Calculated properties

Ga$_3$BN$_4$ [Cm, #8] was studied in PET-OMAD-S (machine-learned potential) (remark: doubtful: the cell and its end members may not have kept one structure), where its energy of mixing from GaN and BN in the P63mc structure equals 239.5 meV/atom.

Within PBEsol+D3(BJ), GaBN$_2$ [Pmc2$_1$, #26] (remark: doubtful: it includes the strain energy of another functional's geometry) is found to have an energy of mixing from GaN and BN in the P63mc structure of 240.5 meV/atom.